When Hf2Ti2O [P4/mmm] is calculated with GGA-PBEsol (remark: without LO-TO splitting), the top zone-centre optical mode is 498 cm-1. When tetragonal AlGa₄N₄As [I4̄m2] (under 5 GPa) is calculated with SevenNet-0 (machine-learned potential) (remark: doubtful: it relaxed to a cell whose proportions differ from the given one's by over 8%; without LO-TO splitting), the top zone-centre optical mode is 643 cm-1. We ran rVV10 on rhombohedral Al₄TeSeS₂ [R3m] (under 4 GPa) (remark: without LO-TO splitting) and found that its top zone-centre optical mode is 473 cm-1. When orthorhombic Au₂KRbSeS [Amm2] (under biaxial strain of +1% in the (001) plane, other dimensions fixed) is calculated with r²SCAN (remark: without LO-TO splitting), the top zone-centre optical mode is 320 cm-1. When MgZn4SeTe4 [Imm2] is calculated with GGA-PBEsol (remark: without LO-TO splitting), the top zone-centre optical mode is 302 cm-1. We ran r²SCAN on monoclinic SnCuLaS₃ [P2₁/m] (ε_biax = +2% in the (001) plane) (remark: doubtful: it relaxed to a cell whose proportions differ from the given one's by over 8%; without LO-TO splitting) and found that its top zone-centre optical mode is 304 cm-1. When rhombohedral thorium nitride fluoride [R3̄m] (ε_biax = +0.75% in the (0001) plane) is calculated with GGA-PBEsol (remark: without LO-TO splitting), the top zone-centre optical mode is 564 cm-1. When tetragonal HfLaNaO₄ [P4/nmm] is calculated with PET-OMat-S (machine-learned potential) (remark: without LO-TO splitting), the top zone-centre optical mode is 759 cm-1. When rhombohedral Zn₂HgMgS₄ [R3m] (ε_biax = +2.4% in the (0001) plane) is calculated with r²SCAN (remark: without LO-TO splitting), the top zone-centre optical mode is 371 cm-1. We ran PET-OMAD-S (machine-learned potential) on monoclinic Pb₂HgBr₄ [C2/m] (remark: without LO-TO splitting) and found that its top zone-centre optical mode is 122 cm-1. When tetragonal ZnAgCuGeS₄ [I4̄] (with the lattice vectors of CuAgZnSnS₄) is calculated with r²SCAN (remark: without LO-TO splitting), the top zone-centre optical mode is 333 cm-1. When KAlGeO4 [I-4] (on the lattice of KAlSiO4) is calculated with SOGGA11 (remark: without LO-TO splitting), the top zone-centre optical mode is 914 cm-1.